La8PtAu2 in C2/m, #12 by r²SCAN → spectral extent of optical hyperbolicity 0.00 eV, interband ε_2 averaged over 800–2500 nm 53
Ir6Sn5B2 in P-62m, #189, 119Sn Mössbauer resonance by r²SCAN → mean IS (vs. CaSnO3 or SnO2) 1.57 mm/s
Rb2CrI5 in Cm, #8 by r2SCAN+U+rVV10 → m_e* at 3° from [10−1] 3.2 m_e, m_e* along b 4.3 m_e, m_e* at 17° from [101] 5.8 m_e
YCo6Si4 in P-6m2, #187 by r²SCAN → ⟨q_Bader⟩(Y) 1.70 e, ⟨q_Bader⟩(Co) -0.40 e, ⟨q_Bader⟩(Si) 0.17 e
Cu2InVS4 in Ama2, #40 by r²SCAN → V/N 22.5 Å^3/atom
Rb4RuO4 in I4/m, #87 by HSE → calculated VBM–CBM gap 2.19 eV
BaAgVS4 in P2_1/m, #11 by r2SCAN+rVV10 → VB1–VB2 splitting 0.00 eV
BaCeCu2Cl8 in P-3 by r2SCAN+rVV10 shifted to the HSE06 gap → calculated absorption threshold measured from the band-gap energy 0.10 eV, optical absorption edge at 10 μm⁻¹ (direct transitions only) 1.68 eV, direct absorption coefficient at 589 nm 42 per μm, ideal solar cell efficiency for a 0.5 μm thick absorber with direct absorption only 24.5 %